First-principles data

[PBEsol+SOC] InGaS2, 2D slab, strained -0.5% along both in-plane axes: calculated band gap = 2.14 eV
[DFT-PBEsol] ScGa2AlO6 [R3]: electron effective mass = 0.37 electron masses
[Tersoff (force field)] GeSi3 [C2], -1.5% biaxial strain parallel to (001): energy relative to the unstrained cell = 4.764 meV/atom, mean in-plane stress, positive in tension = -2.395 GPa
[vdW-DF-cx] CoAuSn8 [C222]: volume = 24.1 Å³ per atom